Calculated properties

When a bismuth-on-tellurium substitution (next to 3 Hf) in a sheet of Hf2 Se2 Te4 Ti1 (site fraction 1/12) is calculated with v2-sregTM, the work function is 5.08 eV. We ran HSE06 hybrid DFT on a tellurium-on-chlorine substitution in LiAgCl<sub>2</sub> (lithium silver chloride) [No. 115] (site fraction 1/16) and found that its theoretical largest energy gap near the Fermi level is 1.709 eV, its theoretical energy gap between occupied and unoccupied states is 1.428 eV, its total magnetization of the cell is 1 Bohr magnetons and its largest on-site spin moment is 0.425 Bohr magnetons. When a gold-on-silver substitution (site 3 of 3) in Ag<sub>3</sub>P<sub>11</sub> (silver phosphide) [No. 8] (site fraction 1/6) is calculated with LC-ωPBE, the theoretical largest energy gap near the Fermi level is 5.736 eV and the theoretical energy gap between occupied and unoccupied states is 5.736 eV. When the (100) facet of Zr<sub>2</sub>Ta<sub>3</sub>Ge<sub>4</sub> (zirconium tantalum germanide) [No. 14] (13.0 Å thick) is calculated with r2SCAN meta-GGA, the N(E) within ~0.2 eV of E<sub>F</sub> is 0.410 states/eV per atom. We ran DFT (PBEsol) on the (101) facet of U<sub>2</sub>BiN<sub>2</sub> (uranium bismuth nitride) [No. 139] (3.7 Å thick) and found that its average nearest-neighbor distance ⟨d<sub>NN</sub>⟩ is 2.330 Å, its film thickness measured between the outermost atomic centers is 1.925 Å and its minimum distance between any two atoms is 2.144 Å. When a palladium-on-cobalt substitution in intermetallic Ti<sub>3</sub>Co [No. 63] (site fraction 1/6) is calculated with HSE12s, the N(E) within ~0.4 eV of E<sub>F</sub> is 0.825 states/eV per atom. When an arsenic-on-silicon substitution (site 1 of 2) in keatite (SiO<sub>2</sub>) (site fraction 1/12) is calculated with DFT (PBEsol), the total magnetization of the cell is 1 Bohr magnetons and the largest on-site spin moment is 0.220 Bohr magnetons. When the (10-10) facet of intermetallic CoAg<sub>2</sub>Cu<sub>3</sub> [No. 164] (4.6 Å thick) is calculated with PBEsol+DMFT, the largest long-lived d-shell local moment in the paramagnetic state is 1.262 Bohr magnetons, the largest instantaneous d-electron local moment is 1.729 Bohr magnetons and the m*/m<sub>band</sub> is 3.281. We ran TM on a film with its surfaces parallel to the (100) planes of La<sub>2</sub>SnSe<sub>5</sub> (lanthanum tin selenide) (roughly 12 angstroms thick, using the ordered phase's crystallographic axes, outermost selenium atoms replaced by tellurium) and found that its theoretical VBM–CBM gap is 0.00 eV. We ran HSE06 hybrid DFT on the (11-20) surface of Ru4Rh3Ni [P-6m2] (5.4 Å film) (remark: doubtful: it includes the strain energy of another functional's geometry) and found that its γ<sub>surf</sub> is 2.62 J/m². When a neutral Ta vacancy in TaNbW2 [Pmmm] (32-atom cell, from the pure elements) is calculated with r2SCAN meta-GGA, the energy of formation is 3.72 eV. We ran TASK on a neutral nickel vacancy defect in ZrCo<sub>3</sub>Ni<sub>3</sub>Ge<sub>6</sub> (zirconium cobalt nickel germanide) [No. 157] (cell size N<sub>atoms</sub> = 39) and found that its N(E) within ~0.4 eV of E<sub>F</sub> is 0.566 states/eV per atom. We ran rev-vdW-DF2 on a neutral scandium vacancy defect (6-fold site) in Sc<sub>2</sub>CoSi<sub>2</sub> (scandium cobalt silicide) [No. 12] (cell size N<sub>atoms</sub> = 30) and found that its N(E) within ~0.4 eV of E<sub>F</sub> is 0.650 states/eV per atom. We ran r²SCAN+rVV10 on an aluminum-on-cobalt substitution in β-CoGa (site fraction 1/16) (remark: doubtful: the cell isn't fully relaxed) and found that its N(E) within ~0.4 eV of E<sub>F</sub> is 0.390 states/eV per atom, its spin polarization near the Fermi level is 19.76 %, its total magnetization of the cell is 6.148 Bohr magnetons and its largest on-site spin moment is 1.099 Bohr magnetons. When a gold-on-silver substitution (4-fold site) in BaAg<sub>2</sub>BiP (barium silver bismuth phosphide) [No. 129] (site fraction 1/16) is calculated with PET-OMAD-S (machine-learned potential), the substitution energy E<sub>sub</sub> is -0.02 eV. When Fe substituting for Ir in L10 VIr [P4/mmm] (1 in 16) is calculated with PBEsol+DMFT, the largest long-lived d-shell local moment in the paramagnetic state is 0.464 Bohr magnetons and the largest instantaneous d-electron local moment is 1.868 Bohr magnetons.